Computed values

| Crystal | Symmetry | System | measured | Method | E_vac − E_VBM [eV] |
|---|---|---|---|---|---|
| Mg4TiN4 | P-1 | (10-1) surface | - | r2SCAN | 4.19 |
| Cs3ReO4 | I-42m | (101) surface | - | r2SCAN+rVV10 | 1.99 |
| Sr2CdSbP | Cmc21 | (130) surface | - | r2SCAN+rVV10 | 3.62 |
| thorite (ThSiO4) | - | (100)-oriented surface | - | r2SCAN+rVV10 | 7.14 |
| LiLaW2O8 | P-1 | (100)-oriented surface | - | r2SCAN | 7.19 |
| cotunnite-type CaF2 | - | (011)-oriented surface | CaF2 (Fm-3m): ionisation energy 11.96 eV (printed as work function, counted from valence band top) | r2SCAN+rVV10 | 8.38 |
| MgZn2BeO4 | Pmn2_1 | (110)-oriented surface | - | r2SCAN | 6.82 |
| Mg4HgSe5 | R3m | (11-20) surface | - | r2SCAN | 5.87 |
| Ba3AlP3 | Cmce | (001)-oriented surface | - | r2SCAN+rVV10 | 2.80 |
| Zn2TeSe | P-4m2 | (112)-oriented surface | - | r2SCAN | 5.61 |
| SiSeS | P21/c | (100) surface | - | r2SCAN | 6.48 |
| CdAlSbS | R3m | (11-20)-oriented surface | - | r2SCAN+rVV10 | 5.29 |
| K2Pd3Se4 | Fddd | (001)-oriented surface | - | r2SCAN+rVV10 | 3.88 |
| KZnSb | P6_3/mmc | (0001)-oriented surface | - | r2SCAN | 1.46 |
| SnGeO4 | Cmmm | (010) surface | - | r2SCAN | 7.61 |
| NaCd4P3 | R-3m | (0001)-oriented surface | - | r2SCAN+rVV10 | 2.63 |